When the neutral V_Sb defect (site 1 of 6) in trigonal GaAlSb2 (space group P3m1, trigonal) (supercell size: 36 atoms, reference: pure elements) is calculated with LDA (remark: doubtful), the energy of formation is 2.71 eV.
When a neutral Cr vacancy in Cr2GaC MAX phase (space group P63/mmc) (32-atom cell, from the pure elements) is calculated with PBEsol, the energy of formation is 1.65 eV.
When the neutral V_N defect (next to 2 Ti and 4 Zr) in tetragonal ZrTi2N3 (space group I4/mmm, tetragonal) (supercell size: 30 atoms, reference: pure elements) is calculated with PET-OMat-S (machine-learned potential), the energy of formation is 3.10 eV.
We ran PBE on the neutral Br_i defect in trigonal BeBr2 (beryllium dibromide) (space group P3121, trigonal) (27-atom simulation cell, Be-rich chemical potentials) and found that its energy of formation is 2.89 eV.
We ran PBE on the neutral In_As defect in trigonal In2AsSb (space group P3m1, trigonal) (supercell size: 36 atoms, reference: pure elements) and found that its energy of formation is 1.64 eV.
We ran SevenNet-l3i5 (machine-learned potential) on a neutral Hf vacancy in BaHfO2S (space group P4mm) (30-atom cell, from the pure elements) and found that its energy of formation is 12.80 eV.
We ran LDA on a neutral Si vacancy in Si2GeSn (space group P-4m2) (under +2.4% of biaxial strain in the (001) plane, 32-atom cell, from the pure elements) and found that its energy of formation is 2.05 eV.
When the neutral N_i defect in cubic LiMg2Ga (space group Fm-3m, cubic) (supercell size: 32 atoms, reference: pure elements) is calculated with LDA, the energy of formation is -1.31 eV.
When a neutral Te vacancy (next to 4 Bi and 2 Sb) in a sheet of Bi3SbSe3Te3 (20-atom cell, from the pure elements) is calculated with PET-OMat-S (machine-learned potential), the energy of formation is 1.81 eV.
We ran SevenNet-l3i5 (machine-learned potential) on the neutral C_i defect in 6R-calcium disilicide (24-atom simulation cell, Ca-rich chemical potentials) and found that its energy of formation is 1.72 eV.
When a neutral S vacancy (site 5 of 5) in ZnS (space group Cm) (30-atom cell, S-rich) is calculated with PBE, the energy of formation is 3.80 eV.
When a neutral Au vacancy (next to 1 Au and 2 Sb) in La2Au3Sb (space group Pmm2) (under +1% of biaxial strain in the (001) plane (on the ordered crystal's own axes), 24-atom cell, from the pure elements) is calculated with PET-OMAD-S (machine-learned potential), the energy of formation is 0.79 eV.